cubic MgO [Fm-3m, #225], Ni incorporated on the Mg sublattice; HSE06; nearest-neighbor Ni-O distance (charge state +2) 1.91 Å; off-center distance of the Ni dopant, charge state +2 0.00 Å; nearest-neighbor Ni-O distance (charge state +1) 1.94 Å; off-center distance of the Ni dopant, charge state +1 0.00 Å; nearest-neighbor Ni-O distance (charge state 0) 2.10 Å; off-center distance of the Ni dopant, charge state 0 0.00 Å
ferroelectric LiNbO3 [R3c], Ni on Li's site; HSE06; nearest-neighbor Ni-O distance (charge state 0) 2.06 Å; off-center distance of the Ni dopant, charge state 0 0.17 Å; nearest-neighbor Ni-O distance (charge state -1) 2.05 Å; off-center distance of the Ni dopant, charge state -1 0.18 Å
sinoite (Si2ON2), Ni incorporated on the Si sublattice; r2SCAN (remark: this charge state isn't settled); nearest-neighbor Ni-O distance (charge state +1) 1.76 Å; off-center distance of the Ni dopant, charge state +1 0.07 Å; nearest-neighbor Ni-O distance (charge state 0) 1.78 Å; off-center distance of the Ni dopant, charge state 0 0.07 Å
m-ZrO2, Ni interstitial defect; DD-RSH-CAM; nearest-neighbor Ni-O distance (charge state +4) 1.81 Å; nearest-neighbor Ni-O distance (charge state +2) 1.93 Å; nearest-neighbor Ni-O distance (charge state +1) 1.97 Å; nearest-neighbor Ni-O distance (charge state 0) 1.92 Å
bixbyite In2O3 [Ia-3, #206], Ni incorporated on the In sublattice, Wyckoff 8a site, 6-fold coordinated by O, mean neighbour distance 2.18 Å; r2SCAN; nearest-neighbor Ni-O distance (charge state +1) 1.94 Å; off-center distance of the Ni dopant, charge state +1 0.00 Å; nearest-neighbor Ni-O distance (charge state 0) 1.96 Å; off-center distance of the Ni dopant, charge state 0 0.00 Å; nearest-neighbor Ni-O distance (charge state -1) 2.11 Å; off-center distance of the Ni dopant, charge state -1 0.00 Å
rhombohedral Pb2ZrTiO6 [R3m, #160], Ni incorporated on the Pb sublattice, Wyckoff 3a site, 9-fold coordinated by O, mean neighbour distance 2.77 Å; HSE06 (remark: this charge state isn't settled); nearest-neighbor Ni-O distance (charge state -2) 2.05 Å; off-center distance of the Ni dopant, charge state -2 1.55 Å
rutile SnO2 [P42/mnm], Ni on Sn's site; DD-RSH-CAM; nearest-neighbor Ni-O distance (charge state -2) 2.10 Å; off-center distance of the Ni dopant, charge state -2 0.00 Å
paratellurite (TeO2), Ni incorporated on the Te sublattice; r2SCAN (remark: this charge state isn't settled); nearest-neighbor Ni-O distance (charge state -3) 1.93 Å; off-center distance of the Ni dopant, charge state -3 0.75 Å
monoclinic HfO2, Ni incorporated on the Hf sublattice; r2SCAN; nearest-neighbor Ni-O distance (charge state -3) 1.92 Å; off-center distance of the Ni dopant, charge state -3 0.85 Å; nearest-neighbor Ni-O distance (charge state -4) 1.78 Å; off-center distance of the Ni dopant, charge state -4 1.38 Å